r2SCAN+U gives Ca2MnCrO6 (P-1) an elastic constant (C44) of 128 GPa, an elastic constant (C55) of 115 GPa, an elastic constant (C66) of 94.0 GPa, an elastic constant (C14) of -1.6 GPa, an elastic constant (C15) of -0.8 GPa and an elastic constant (C16) of -5.9 GPa.

r2SCAN+rVV10 gives C30H40S2 (P-1) an electrons per atom (filled shells, C 2p) of 3.2, a band centre from the valence band top (filled shells, C 2p) of -5.37 eV, an electrons per atom (filled shells, H 1s) of 0.7, a band centre from the valence band top (filled shells, H 1s) of -5.35 eV, an electrons per atom (filled shells, S 3p) of 3.9 and a band centre from the valence band top (filled shells, S 3p) of -3.73 eV.